Calculated properties

Calculations on the elementary step cyclo[CH(O)CHCHCHCHCH]* + O* -> cyclo[CCHCH(O)CHCHCH]* + OH* on the Ir(211) surface with RPBE//rev-vdW-DF2 yield a transition-state energy relative to the separately adsorbed reactants of 1.84 eV.